formula	space group	functional	result
tetragonal ThNi<sub>2</sub>Ge<sub>2</sub>	I4/mmm	r2SCAN	density 9.81 g/cm³; energy above competing phases 21 meV/atom; cohesive energy 5.32 eV/atom; states at Fermi level 0.50 per eV per atom
tetragonal Na<sub>3</sub>W<sub>2</sub>N<sub>5</sub>	I4<sub>1</sub>	r2SCAN	density 5.36 g/cm³; energy above competing phases -15 meV/atom; cohesive energy 4.90 eV/atom
Hf2AgN	Cmcm	HSE06	density 12.61 g/cm³; energy above competing phases 30 meV/atom
hexagonal HoMgCd	P-62m	r2SCAN	density 6.82 g/cm³; energy above competing phases -11 meV/atom; states at Fermi level 0.73 per eV per atom